Simulation summary

| formula | symmetry | system | functional | remark | result |
|---|---|---|---|---|---|
| LaIrSi3 | I4mm | - | vdW-DF2 | - | electronic density of states near the Fermi level (within about 0.2 eV) 0.334 states/eV per atom |
| FeCo (100) | Cmmm | 8.3-Å-thick slab | WC | - | electronic density of states near the Fermi level (within about 0.2 eV) 1.043 states/eV per atom; spin polarisation in the vicinity of the Fermi level -72.30 %; maximum atom-resolved spin moment 2.785 μB |
| NiSe | R3m | (11-20) surface, 4.9 Å film | DFT (PBE) | - | electronic density of states near the Fermi level (within about 0.2 eV) 0.730 states/eV per atom |
| 1T-Nb2CS2 | P-3m1 | free-standing 2D crystal, N = 2 layers | DFT (PBE) | - | electronic density of states near the Fermi level (within about 0.2 eV) 0.262 states/eV per atom |
| NbTa2N3 (10-10) | P-62c | 13.6-Å-thick slab | DFT (PBE) | - | electronic density of states near the Fermi level (within about 0.2 eV) 0.379 states/eV per atom |
| WNi | P4/mmm | - | AM05 | - | electronic density of states near the Fermi level (within about 0.2 eV) 0.921 states/eV per atom; avg. Fermi velocity vF 4.125 10⁵ m/s |
| Hf5CN4 (001) | I4/m | 4.6-Å-thick slab | DFT (PBE) | - | electronic density of states near the Fermi level (within about 0.2 eV) 0.508 states/eV per atom |
| fcc Au (001) | - | 10.2-Å-thick slab | optB88-vdW | - | electronic density of states near the Fermi level (within about 0.2 eV) 0.274 states/eV per atom |
| GaNi2CeAs (100) | I4mm | 6.1-Å-thick slab | DFT (PBEsol) | doubtful | electronic density of states near the Fermi level (within about 0.2 eV) 2.186 states/eV per atom |
| CoTiZrSi2 (100) | I-4m2 | 7.6-Å-thick slab | DFT (PBE) | - | electronic density of states near the Fermi level (within about 0.2 eV) 0.736 states/eV per atom; spin polarisation in the vicinity of the Fermi level -13.72 %; maximum atom-resolved spin moment 0.496 μB |
| Ta3Zr2 (0001) | R-3m | 14.6-Å-thick slab | RPBE | - | electronic density of states near the Fermi level (within about 0.2 eV) 1.516 states/eV per atom |
| L12 SnMg3 (111) | - | 7.7-Å-thick slab | revPBE+D3(BJ) | doubtful | electronic density of states near the Fermi level (within about 0.2 eV) 0.387 states/eV per atom |
| NiRh2Fe | P-6m2 | - | revPBE | doubtful | electronic density of states near the Fermi level (within about 0.2 eV) 1.780 states/eV per atom; avg. Fermi velocity vF 2.548 10⁵ m/s |
| CuW (110) | P4/mmm | 7.5-Å-thick slab | DFT (PBEsol) | - | electronic density of states near the Fermi level (within about 0.2 eV) 0.772 states/eV per atom |
| ReSTe | P63mc | sheet, 2 layers | PBE+D3(BJ) | - | electronic density of states near the Fermi level (within about 0.2 eV) 0.801 states/eV per atom |
| ScSb | - | (001)-oriented film, approximately 12 Å thick, with Y on the outermost Sc sites | DFT (PBEsol) | - | electronic density of states near the Fermi level (within about 0.2 eV) 0.190 states/eV per atom |
| NbTa2CN2 | Amm2 | - | DFT (PBE) | - | electronic density of states near the Fermi level (within about 0.2 eV) 0.238 states/eV per atom |
| In4Au (001) | Ccce | 9.6-Å-thick slab | DFT (PBEsol) | - | electronic density of states near the Fermi level (within about 0.2 eV) 0.367 states/eV per atom |
| TiSi | - | (001)-oriented film, approximately 10 Å thick, with Sn on the outermost Si sites | AM05 | - | electronic density of states near the Fermi level (within about 0.2 eV) 0.623 states/eV per atom; spin polarisation in the vicinity of the Fermi level -5.42 %; maximum atom-resolved spin moment 0.639 μB |
| W4Ti | C2/m | - | DFT (PBEsol) | - | electronic density of states near the Fermi level (within about 0.2 eV) 0.615 states/eV per atom |
| Cu2Rh (001) | I4/mmm | 16.4-Å-thick slab | DFT (PBEsol) | - | electronic density of states near the Fermi level (within about 0.2 eV) 1.074 states/eV per atom |
| L10 PtNi (110) | - | 13.3-Å-thick slab | DFT (PBEsol) | - | electronic density of states near the Fermi level (within about 0.2 eV) 1.542 states/eV per atom; spin polarisation in the vicinity of the Fermi level -48.75 % |
| ZrN (10-10) | P63/mmc | 5.5-Å-thick slab | DFT (PBEsol) | - | electronic density of states near the Fermi level (within about 0.2 eV) 0.253 states/eV per atom |
| ordered Ta0.5Nb0.5C (100) | C2/m | 6.3-Å-thick slab | DFT (PBE) | - | electronic density of states near the Fermi level (within about 0.2 eV) 0.402 states/eV per atom |
| Ga | Cmce | - | DFT (PBEsol) | - | electronic density of states near the Fermi level (within about 0.2 eV) 0.228 states/eV per atom; avg. Fermi velocity vF 7.418 10⁵ m/s |
| Nb2TaC3 (10-10) | P-3m1 | 10.9-Å-thick slab | DFT (PBE) | - | electronic density of states near the Fermi level (within about 0.2 eV) 0.377 states/eV per atom |
| pyrite-type RhSe2 | Pa-3 | (001) surface, 6.1 Å film | DFT (PBE) | - | electronic density of states near the Fermi level (within about 0.2 eV) 1.022 states/eV per atom |
| Ta2WN3 | P-62m | (10-10) surface, 13.4 Å film | DFT (PBEsol) | - | electronic density of states near the Fermi level (within about 0.2 eV) 0.386 states/eV per atom |
| Zr3CN2 (010) | Immm | 6.9-Å-thick slab | DFT (PBE) | - | electronic density of states near the Fermi level (within about 0.2 eV) 0.299 states/eV per atom |
| SnCuAu2 | P4mm | - | DFT (PBE) | - | electronic density of states near the Fermi level (within about 0.2 eV) 0.289 states/eV per atom; avg. Fermi velocity vF 9.793 10⁵ m/s |
| D022 Al3V (100) | - | 7.5-Å-thick slab | DFT (r2SCAN) | - | electronic density of states near the Fermi level (within about 0.2 eV) 0.491 states/eV per atom; spin polarisation in the vicinity of the Fermi level -25.98 %; maximum atom-resolved spin moment 1.704 μB |
| CsCl-type ScMg (110) | - | 12.6-Å-thick slab | DFT (PBEsol) | - | electronic density of states near the Fermi level (within about 0.2 eV) 1.373 states/eV per atom |